First-principles data

HSE06 on r²SCAN geometries gives β-Ga2O3:Mn (C2/m) with [Mn] = 3.2×10²¹ cm⁻³ (8.33% of the Ga sites) (periodic array of neutral dopants, site beside 6 O, at the undoped r2SCAN lattice, site symmetry m, no spin-orbit coupling) (remark: not checked against measurements; another form is close in energy, and other methods may prefer it) a Mn contribution to the conduction band minimum of 2.2 % and a minority-spin CBM minus majority-spin CBM of 0.025 eV.